* Sr4Al2C in I41/amd: r²SCAN electronic DOS in a window of about ±0.4 eV centered on the Fermi energy 0.860 states/eV per atom
* Pt2Al3 in P-3m1: PBEsol+SOC electronic DOS in a window of about ±0.2 eV centered on the Fermi energy 0.178 states/eV per atom
* Mn3Fe4Co in P2/m, under an applied pressure of 5 GPa: GGA-PBEsol mean atomic volume 10.5 Å³/atom
* CoCuAl in Imma: MS-PBEl net magnetic moment μ 0.34 μB/atom
* LiNi2Al in P4/mmm: r²SCAN formation energy from the elements -0.31 eV/atom
* Ti2Co in I4/mmm: DFT-LDA electronic DOS in a window of about ±0.2 eV centered on the Fermi energy 0.952 states/eV per atom, average band velocity magnitude at EF 2.586 10⁵ m/s, maximum site-projected spin moment 0.000 μ_B
* Zr2MnFeIr2Al2 in P-4m2: PET-OMat-S (machine-learned potential) compression modulus 171 GPa
* Mn2OsSi in F-43m: WC electronic DOS in a window of about ±0.2 eV centered on the Fermi energy 0.346 states/eV per atom, average band velocity magnitude at EF 2.425 10⁵ m/s, spin polarization near EF 70.51 %, maximum site-projected spin moment 2.419 μ_B